atomic Ru adsorbed on Ru(0001) precovered with 5.9 P per nm² (1.02 nm² cell) was studied in rev-vdW-DF2 (remark: the surface itself rearranges), where its smallest bond length between Ru of the adsorbate and P of the surface equals 2.25 Å and its minimum Ru(ads)-Ru(surf) bond distance equals 2.59 Å.